{"formula": "rhombohedral FeIr2Pd", "sg": "R-3m, no. 166", "xc": "HSE06 hybrid DFT", "remark": "doubtful: it includes the strain energy of another functional's geometry", "energy of formation [eV/atom]": -0.05}
{"formula": "triclinic TiVMn2S8", "sg": "P-1, no. 2", "xc": "r2SCAN meta-GGA", "remark": "doubtful: it includes the strain energy of another functional's geometry", "energy of formation [eV/atom]": -1.02}
{"formula": "cubic BaCaZnIn", "sg": "F-43m, no. 216", "xc": "PET-OMat-S (machine-learned potential)", "energy of formation [eV/atom]": -0.30}
{"formula": "hexagonal Zr6CoIn2", "sg": "P-62m, no. 189", "xc": "PET-OMat-S (machine-learned potential)", "energy of formation [eV/atom]": -0.27}
{"formula": "monoclinic ordered LiAlSe0.5Te1.5", "sg": "C2, no. 5", "xc": "HSE06 hybrid DFT", "energy of formation [eV/atom]": -0.95}
{"formula": "HfNi3Ge2", "sg": "P63/mmc", "xc": "GAM", "remark": "doubtful: it includes the strain energy of another functional's geometry", "energy of formation [eV/atom]": -0.57}
{"formula": "monoclinic Hf3Ni2Ge4", "sg": "C2/m, no. 12", "xc": "PET-OMat-S (machine-learned potential)", "energy of formation [eV/atom]": -0.56}
{"formula": "cubic MgPtPdAl", "sg": "F-43m, no. 216", "xc": "optB88-vdW", "remark": "doubtful: it includes the strain energy of another functional's geometry", "energy of formation [eV/atom]": -0.94}
{"formula": "Cu3In", "sg": "P63/mmc", "xc": "TPSS", "remark": "doubtful: it includes the strain energy of another functional's geometry", "energy of formation [eV/atom]": 0.00}
{"formula": "monoclinic ordered CdSnP1.5As0.5", "sg": "C2, no. 5", "xc": "r2SCAN+rVV10", "remark": "doubtful: it includes the strain energy of another functional's geometry", "energy of formation [eV/atom]": -0.16}
{"formula": "Nb2MoWS6Se2", "sg": "P1", "xc": "r2SCAN+rVV10", "remark": "doubtful: it includes the strain energy of another functional's geometry", "energy of formation [eV/atom]": -1.07}
{"formula": "tetragonal HfGaAl", "sg": "P4/nmm, no. 129", "xc": "PET-MAD-S 1.6 (machine-learned potential)", "energy of formation [eV/atom]": -0.44}
{"formula": "monoclinic ordered Hf0.6Zr0.4S0.8Se1.2", "sg": "Cm, no. 8", "xc": "PET-OMAD-S (machine-learned potential)", "remark": "doubtful: it includes the strain energy of another functional's geometry", "energy of formation [eV/atom]": -1.44}
{"formula": "TiNbMo", "sg": "P3m1", "xc": "HSE06 hybrid DFT", "remark": "doubtful: it includes the strain energy of another functional's geometry", "energy of formation [eV/atom]": -0.07}
{"formula": "orthorhombic InAu3Sn", "sg": "Pmmn, no. 59", "xc": "GAM", "remark": "doubtful: it includes the strain energy of another functional's geometry", "energy of formation [eV/atom]": 0.06}
{"formula": "monoclinic Ti2ZrMoTe8", "sg": "P2/m, no. 10", "case": "2D slab, thickness 1 layer", "xc": "HSE06 hybrid DFT", "remark": "not the ground state; doubtful: it includes the strain energy of another functional's geometry", "energy of formation [eV/atom]": -0.71}